Sc$_{2}$WO$_{6}$ (space group P4$_{2}$/mnm, No. 136), wavelength: 589 by HSE06 => refractive index at 589 nm on HSE06's bands 2.19, birefringence at 589 nm on HSE06's bands 0.083
SrGaAsO (space group P6$_{3}$mc, No. 186), wavelength: 589 by HSE06 => refractive index at 589 nm on HSE06's bands 2.91, birefringence at 589 nm on HSE06's bands 0.881
MgZnO$_{2}$ (space group P3m1, No. 156), wavelength: 589 by HSE06 => refractive index at 589 nm on HSE06's bands 1.77, birefringence at 589 nm on HSE06's bands 0.001
CsTaSBr$_{4}$ (space group C2, No. 5), wavelength: 589 by HSE06 => refractive index at 589 nm on HSE06's bands 2.06, birefringence at 589 nm on HSE06's bands 0.086
rutile (TiO$_{2}$), wavelength: 589 by HSE06 => refractive index at 589 nm on HSE06's bands 2.44, birefringence at 589 nm on HSE06's bands 0.194